transition state of the gas-phase ligand exchange Cu(dmap)2 + AlH(CH3)2 → CuH(dmap) + Al(dmap)(CH3)2, doublet path, step 2 of 2; dmap: 1-dimethylamino-2-propoxide
functional: ωB97X-D3(BJ)
absolute value of the imaginary frequency: 97 1/cm
Hirshfeld fragment charge (first reactant): 0.20 e
total spin population on the atoms of the first reactant: 0.82

Si3H8 adsorbed on the mixed cobalt/silicon-terminated (100) face of CoSi already covered with 4.3 PF3 species per square nanometer, 1.17 nm² cell
functional: rev-vdW-DF2
remark: this method missed its lab check on clean surfaces; an adsorbate has partly split; an adsorbed state may be short-lived; it may split as it lands
change in adsorption energy relative to the clean surface (positive = weaker binding): 2.29 eV

monoclinic ZrO2 [P2_1/c], Cl–O complex (Cl_{O}–O_{i}), charge -2, spin 1/2, on the O site with 3 Zr at a mean 2.09 Å, about C1 symmetry, nucleus: Cl with 4 Zr at 2.46 to 2.79 Å and 6 O at 2.52 to 2.81 Å, part of the defect, 2.48 Å from the atom with the most spin
functional: r2SCAN on HSE06 geometries
remark: the isotropic part lacks core polarization; in a test radical the isotropic part was over 25% off the all-electron value
³⁵Cl isotropic HFCC: -2.61 MHz
anisotropic HFCC b for ³⁵Cl (A∥ = a_iso + 2b): -0.25 MHz

cyclo[CCCH2CHCCHCHCH]* → cyclo[CCCHCHCCHCHCH]* + H* on Rh(100)
functional: harmonic transition-state theory on rev-vdW-DF2
remark: this method missed its lab check on barriers
log10 k_fwd (s⁻¹) at 200 °C: 4.4
log10 k_fwd (s⁻¹) at 300 °C: 6.0
log10 k_fwd (s⁻¹) at 400 °C: 7.1
log10 k_b (s⁻¹ per site, unit coverages) at 300 °C: 5.5